formula	space group	functional	mean atomic volume [Å³/atom]
Sc4GeTe3	Pm-3m	DFT-r2SCAN	24.4